Calculated properties

Cu₃Mg (P6₃/mmc); r²SCAN; spectral extent of optical hyperbolicity: 0.00 eV; average interband dielectric loss factor ε″ over the 800–2500 nm band: 27
Ge₄LaNi₂Sr (Amm2); r²SCAN; ΔH_f: -0.68 eV/atom
FGeO₃P (P2₁/c); r²SCAN+rVV10; effective mass of electrons at an angle of 21° to [101̄]: 0.73 m_e; b-axis electron effective mass: 0.84 m_e; effective mass of electrons at an angle of 3° to [101]: 0.94 m_e
ZrRhPtZn (I-4m2); r²SCAN; EFG V_zz (Zr): -1.85 ×10²¹ V/m²; Zr quadrupolar asymmetry parameter η_Q: 0.00; absolute value of the nuclear quadrupole coupling constant of zirconium: 7.87 MHz; highest-frequency Zr NQR line: 2.36 MHz; EFG V_zz (Rh): 3.27 ×10²¹ V/m²; Rh quadrupolar asymmetry parameter η_Q: 0.00